With r2SCAN+rVV10, we obtain for orthorhombic intermetallic Ti₂MoAl₅ (space group Pmm2, orthorhombic) a formation energy of -0.4 eV per atom.